Computed values

MgSn5Si4Se12 in P312
functional: r²SCAN+rVV10
mass per unit volume: 4.70 g/cm^3
energy relative to competing phases: 69 meV per atom
energy of cohesion: 3.70 eV/atom

BaPbF6 in R-3m
functional: r2SCAN meta-GGA
mass per unit volume: 6.00 g/cm^3
energy relative to competing phases: 12 meV per atom
energy of cohesion: 4.22 eV/atom

Mg3In28CrN32 in P3m1
functional: r²SCANh
mass per unit volume: 6.54 g/cm^3
energy relative to competing phases: 29 meV per atom

Pt2GeSi in Pmn21
functional: r2SCAN meta-GGA
mass per unit volume: 12.94 g/cm^3
energy relative to competing phases: 17 meV per atom
energy of cohesion: 5.55 eV/atom
density of states at the Fermi level: 0.22 per eV per atom

HfPt5Bi2 in I4/mmm
functional: r2SCAN meta-GGA
mass per unit volume: 15.98 g/cm^3
energy relative to competing phases: 183 meV per atom
energy of cohesion: 5.45 eV/atom
density of states at the Fermi level: 0.49 per eV per atom

Sr6HfO8 in Fm-3m
functional: r2SCAN meta-GGA
mass per unit volume: 5.31 g/cm^3
energy relative to competing phases: 24 meV per atom
energy of cohesion: 5.83 eV/atom

Bi2O3 in P213
functional: r2SCAN meta-GGA
mass per unit volume: 8.11 g/cm^3
energy of cohesion: 3.82 eV/atom
experiment: Bi2O3 (bismite, P21/c): density 9200 kg/m³ (298 K); Bi2O3 (monoclinic, P21/c): cohesive energy 3.573 eV per atom (0 K)

CaYAlGeO6 in Ibca
functional: r2SCAN meta-GGA
mass per unit volume: 4.50 g/cm^3
energy relative to competing phases: 45 meV per atom
energy of cohesion: 6.14 eV/atom

GeTa2O6 in Cc
functional: r2SCAN meta-GGA
mass per unit volume: 7.64 g/cm^3
energy relative to competing phases: 31 meV per atom
energy of cohesion: 6.77 eV/atom

Rb2MgH4 in Pnma
functional: r2SCAN meta-GGA
mass per unit volume: 2.31 g/cm^3
energy relative to competing phases: 27 meV per atom
energy of cohesion: 2.09 eV/atom

CuCrP2S6 in P21/c
functional: r²SCAN+rVV10
mass per unit volume: 3.12 g/cm^3
energy relative to competing phases: -5 meV per atom
energy of cohesion: 3.85 eV/atom

AsS3 in C2
functional: r²SCAN+rVV10
mass per unit volume: 2.62 g/cm^3
energy of cohesion: 3.11 eV/atom

AcW2Si2C in P4/mmm
functional: r2SCAN meta-GGA
mass per unit volume: 10.78 g/cm^3
energy relative to competing phases: 27 meV per atom
energy of cohesion: 6.41 eV/atom
density of states at the Fermi level: 0.36 per eV per atom

Sr4O3 in R-3m
functional: rev-vdW-DF2
mass per unit volume: 4.49 g/cm^3
energy relative to competing phases: 91 meV per atom
density of states at the Fermi level: 0.36 per eV per atom

LiSiB6 in Cmce
functional: r²SCAN+rVV10
mass per unit volume: 2.36 g/cm^3
energy relative to competing phases: -68 meV per atom
energy of cohesion: 5.74 eV/atom

ScCoGe in P-62m
functional: r2SCAN meta-GGA
mass per unit volume: 6.26 g/cm^3
energy relative to competing phases: 21 meV per atom
density of states at the Fermi level: 0.26 per eV per atom

LaAg2In in Fm-3m
functional: DFT (PBEsol)
mass per unit volume: 8.68 g/cm^3
energy relative to competing phases: 6 meV per atom
density of states at the Fermi level: 0.37 per eV per atom

KY4Ge5 in Cmcm
functional: DFT (PBEsol)
mass per unit volume: 5.34 g/cm^3
energy relative to competing phases: 33 meV per atom
density of states at the Fermi level: 0.52 per eV per atom

CsNi12CuZn9As2 in P4/mmm
functional: DFT (PBEsol)
mass per unit volume: 8.17 g/cm^3
energy relative to competing phases: 17 meV per atom
density of states at the Fermi level: 0.40 per eV per atom

Hg6Cd11SnSe6S12 in P1
functional: r²SCAN+rVV10
mass per unit volume: 5.97 g/cm^3
energy relative to competing phases: 54 meV per atom
energy of cohesion: 2.64 eV/atom

Ti2FeCo3Sn2 in Pn-3m
functional: r2SCAN meta-GGA
mass per unit volume: 8.42 g/cm^3
energy relative to competing phases: 42 meV per atom
energy of cohesion: 4.63 eV/atom
density of states at the Fermi level: 0.25 per eV per atom

Na2FeS3 in P21
functional: r2SCAN meta-GGA
mass per unit volume: 2.52 g/cm^3
energy of cohesion: 3.44 eV/atom

PbIn15O24 in P1, no spin
functional: HSE06 hybrid DFT
mass per unit volume: 7.27 g/cm^3

antifluorite Na2O
functional: r2SCAN meta-GGA
mass per unit volume: 2.48 g/cm^3
energy relative to competing phases: -383 meV per atom
energy of cohesion: 3.02 eV/atom
experiment: density 2.395 g/cm³, cohesive energy 3.03 eV per atom (heats of formation)